First-principles data

| Compound | Space group | Theory | Curie temperature from energy mapping [K] |
|---|---|---|---|
| KCrF6 | R-3 | r2SCAN+U fit to orders, Monte Carlo | 1.0 |